Simulation summary

At the r2SCAN level, the (11-20) surface of CoNi2Zn [R-3m] (6.3 Å film) shows a density of states N(E) averaged over approximately EF ± 0.2 eV of 0.748 states/eV per atom, a spin polarization around the Fermi energy of -60.18 % and a maximum spin magnetic moment on a single atom of 2.112 Bohr magnetons.
At the PBEsol level, the tetragonal SrRuIrSi2 (100) surface [I-4m2] (6.2 Å thin film) shows a density of states N(E) averaged over approximately EF ± 0.2 eV of 0.656 states/eV per atom.
At the PBEsol level, the cubic Sc2Ni6B (111) surface [Fm-3m] (13.0 Å thin film) shows a density of states N(E) averaged over approximately EF ± 0.2 eV of 0.430 states/eV per atom.
According to HSE06, the monoclinic Ca2Ir2GaAl (001) surface [C2/c] (6.2 Å thin film) has a density of states N(E) averaged over approximately EF ± 0.2 eV of 0.433 states/eV per atom.
According to PBEsol, a film, in (001) orientation, of ScNiAl2 (roughly 13 Å in thickness, outermost Al sites occupied by Ga) (remark: doubtful: the average over energy may be far from the value at the Fermi level itself, and can even change the other way) has a density of states N(E) averaged over approximately EF ± 0.2 eV of 0.595 states/eV per atom.
At the HSE12s level, a film, in (110) orientation, of MgZrZn2 (roughly 12 Å in thickness, outermost Mg sites occupied by Hf) shows a density of states N(E) averaged over approximately EF ± 0.2 eV of 0.530 states/eV per atom.
At the PBEsol level, the rhombohedral Ba2Pd6AlSb (11-20) surface [R-3m] (13.7 Å thin film) (remark: doubtful: the cells may differ in a second way, such as a distortion that only some of them made, so their differences needn't come from the stated change) shows a density of states N(E) averaged over approximately EF ± 0.2 eV of 0.458 states/eV per atom.
According to vdW-DF-C09, the tetragonal ScPt5Zn4 (110) surface [P4/mmm] (8.2 Å thin film) (remark: doubtful) has a density of states N(E) averaged over approximately EF ± 0.2 eV of 0.488 states/eV per atom.
According to r2SCAN+SOC, the tetragonal TaNbMo2 (110) surface [P4/mmm] (4.5 Å thin film) has a density of states N(E) averaged over approximately EF ± 0.2 eV of 1.281 states/eV per atom.
According to PBEsol, the orthorhombic TiNbO4 (100) surface [Pmma] (7.8 Å thin film) has a density of states N(E) averaged over approximately EF ± 0.2 eV of 0.331 states/eV per atom, a spin polarization around the Fermi energy of 71.66 % and a maximum spin magnetic moment on a single atom of 0.438 Bohr magnetons.
According to PBEsol, the tetragonal Mg4NiCu (101) surface [P4/mcc] (6.0 Å thin film) has a density of states N(E) averaged over approximately EF ± 0.2 eV of 0.557 states/eV per atom.
At the rMS-RPBEl level, the monoclinic YNiAu (001) surface [P2_1/c] (13.7 Å thin film) shows a density of states N(E) averaged over approximately EF ± 0.2 eV of 0.663 states/eV per atom.